| crystal | system | method | remark | result |
|---|---|---|---|---|
| amorphous In-Ga-Zn oxide (In:Ga:Zn = 10:1:1) | O atom (bonded to 4 In; 3.17 Å from the defect) at an O vacancy (charge +2; the missing O was bonded to 3 In; nearest metals In at 2.1 Å, In at 2.3 Å, In at 2.5 Å, In at 2.9 Å and In at 3.4 Å) | LAK on r2SCAN geometries | such values missed their lab check; a learned potential made the glass | ¹⁷O quadrupolar coupling constant C_Q 3.49 MHz |
| low-density a-InGaZnO4 model with ρ = 5.24 g·cm⁻³ | O atom (bonded to 1 In and 2 Ga; 3.28 Å from the defect) at an O vacancy holding one H (charge +1; as H on metal; the missing O was bonded to 1 In, 1 Ga and 1 Zn; nearest metals In at 2.1 Å, Zn at 2.4 Å, Ga at 3.3 Å, In at 3.5 Å and Zn at 3.7 Å) | LAK on r2SCAN geometries | such values missed their lab check; a learned potential made the glass; includes a lasting rearrangement of the glass | ¹⁷O quadrupolar coupling constant C_Q 5.51 MHz |
| non-crystalline In-Ga oxide of metal composition In:Ga = 1:2 | O atom (bonded to 1 In and 1 Ga; to 1 In and 2 Ga without the defect; 3.39 Å from the defect) at an O vacancy (charge +2; the missing O was bonded to 1 In and 2 Ga; nearest metals In at 1.9 Å, Ga at 2.0 Å, Ga at 2.1 Å, In at 3.3 Å and In at 3.4 Å) | r2SCAN | such values missed their lab check; a learned potential made the glass; includes a lasting rearrangement of the glass | ¹⁷O quadrupolar coupling constant C_Q 5.49 MHz; electric field gradient asymmetry parameter 0.23 |
| a-InGaZnO (In:Ga:Zn = 4:1:1) | O atom (bonded to 2 In and 2 Ga; 3.27 Å from the defect) at an O vacancy (charge 0; the missing O was bonded to 2 In and 2 Ga; nearest metals Ga at 1.5 Å, Ga at 1.7 Å, In at 2.3 Å, In at 2.4 Å and Ga at 3.4 Å) | r2SCAN | such values missed their lab check; a learned potential made the glass; the structure isn't a minimum in HSE06 | ¹⁷O quadrupolar coupling constant C_Q 4.43 MHz; electric field gradient asymmetry parameter 0.33 |
| a-InGaZnO (In:Ga:Zn = 2:1:2) | O atom (bonded to 2 In, 1 Ga and 1 Zn; 3.98 Å from the defect) at interstitial H (charge -1; as H on metal; nearest metals In at 1.9 Å, In at 2.0 Å, Zn at 3.1 Å, Zn at 3.2 Å and In at 3.3 Å) | HSE06 on r2SCAN geometries | such values missed their lab check; a learned potential made the glass; the structure isn't a minimum in HSE06; usually not the lowest form at this charge | ¹⁷O quadrupolar coupling constant C_Q -1.45 MHz |
| non-crystalline In-Zn oxide of metal composition In:Zn = 1:3 | O atom (bonded to 4 Zn; 2.87 Å from the defect) at an O vacancy holding two H (charge 0; as two H on metals; the missing O was bonded to 1 In and 3 Zn; nearest metals Zn at 1.9 Å, Zn at 2.1 Å, Zn at 2.2 Å, In at 2.3 Å and Zn at 3.0 Å) | LAK on r2SCAN geometries | such values missed their lab check; a learned potential made the glass | ¹⁷O quadrupolar coupling constant C_Q -2.18 MHz |
| a-InGaZnO (In:Ga:Zn = 1:1:4) | O atom (bonded to 1 In, 1 Ga and 1 Zn; to 1 In, 1 Ga and 2 Zn without the defect; 3.06 Å from the defect) at an O vacancy (charge +2; the missing O was bonded to 1 In and 3 Zn; nearest metals Zn at 1.9 Å, Zn at 2.1 Å, In at 2.2 Å, Zn at 2.5 Å and Zn at 3.6 Å) | HSE06 on r2SCAN geometries | such values missed their lab check; a learned potential made the glass | ¹⁷O quadrupolar coupling constant C_Q 3.76 MHz |
| a-InGaZnO (In:Ga:Zn = 2:1:1) | O atom (bonded to 3 In and 1 Ga at 1.89 to 2.61 Å), defect-free, melt-quenched sample 2 | r2SCAN with semicore states | such values missed their lab check; a learned potential made the glass; the sign means little, as η is near 1 | ¹⁷O quadrupolar coupling constant C_Q -2.79 MHz |
| a-InGaZnO (In:Ga:Zn = 5:1:3) | O atom (bonded to 3 In; to 3 In and 1 Ga without the defect; 3.17 Å from the defect) at an O vacancy holding one H (charge +1; as H on metal; the missing O was bonded to 3 In and 1 Zn; nearest metals In at 1.9 Å, In at 2.5 Å, In at 2.5 Å, Zn at 2.6 Å and In at 3.3 Å) | r2SCAN | such values missed their lab check; a learned potential made the glass; includes a lasting rearrangement of the glass | ¹⁷O quadrupolar coupling constant C_Q 3.36 MHz; electric field gradient asymmetry parameter 0.55 |
| non-crystalline In-Zn oxide of metal composition In:Zn = 2:1 | O atom (bonded to 3 In and 1 Zn at 2.10 to 2.23 Å), defect-free, melt-quenched sample 2 | LAK on r2SCAN geometries | such values missed their lab check; a learned potential made the glass | ¹⁷O quadrupolar coupling constant C_Q 2.90 MHz |
| a-InGaZnO (In:Ga:Zn = 1:3:2) | O atom (bonded to 3 In and 1 Zn at 2.03 to 2.26 Å), defect-free, melt-quenched sample 2 | HSE06 on r2SCAN geometries | such values missed their lab check; a learned potential made the glass | ¹⁷O quadrupolar coupling constant C_Q -2.12 MHz |
| amorphous form of In2O3 | O atom (bonded to 4 In; 3.33 Å from the defect) at an O vacancy holding one H (charge +1; as H on metal; the missing O was bonded to 3 In; nearest metals In at 1.9 Å, In at 2.3 Å, In at 2.4 Å, In at 3.4 Å and In at 4.0 Å) | HSE06 on r2SCAN geometries | such values missed their lab check; a learned potential made the glass | ¹⁷O quadrupolar coupling constant C_Q 4.86 MHz |